First-principles data

When an In atom (bonded to 6 O; 3.76 Å from the defect) at interstitial H (charge -1; as a hydroxyl; nearest metals In at 2.6 Å, Zn at 2.6 Å, Ga at 2.7 Å, Ga at 2.8 Å and In at 3.0 Å) in InGaZnO4 with an amorphous structure is calculated with r2SCAN (remark: not checked against measurements; a learned potential made the glass; metals trap two of the electrons, and in HSE06 such forms are almost never as stable as charge +1; includes a lasting rearrangement of the glass; without the cell's charged background, about 0.2 eV higher per unit of positive charge; with the core hole its sign may differ), the initial-state In 1s core-level shift (CLS) from the mean In binding energy in the defect-free film is -0.24 eV and the initial-state chemical shift of the In 1s XPS binding energy from the same atom's defect-free value is -0.03 eV.